PBEsol ΔSCF on r2SCAN+rVV10 geometries gives a surface Co atom (bonded to 9 Co, and to O of the adsorbate; level with the adsorbate-free surface's top heavy atom; one of 2 alike) beside reacted MoOCl4 (split into Cl2MoO (on Co) and 2 × Cl (on Co)) on bare Co(0001) (coverage 1.19 per nm²) (remark: its lab check passed, but had no case like this; its calibration, in a metal, may not carry over; other products may be lower; about the mean of a spin-split line) a core-level Co 2p3/2 binding energy (from the Fermi level, calibrated to one measured line) of 778.19 eV.